First-principles data

According to DFT-r2SCAN, La3Y2LuSb3As3 (Cm) has a mean As-site bond distance (CN = 6) of 3.026 angstrom.
At the DFT-r2SCAN level, Sn₂As₂Te₅ (Cm, #8) shows a mean As-site bond distance (CN = 6) of 3.010 angstrom.
According to r²SCAN+D3(BJ), As2Sb2SeSTe4 (P2/m) has a mean As-site bond distance (CN = 6) of 2.861 angstrom.
According to DFT-r2SCAN, ScAsO₄ (P2/c, #13) has a mean As-site bond distance (CN = 6) of 1.850 angstrom.